First-principles data

At the SevenNet-0 (machine-learned potential) level, PdPtSTe in Pmm2, No. 25 shows an enthalpy of formation of -0.3 eV/atom.

According to DFT (PBE), PtNiAl in P3m1, No. 156 has an enthalpy of formation of -0.4 eV/atom.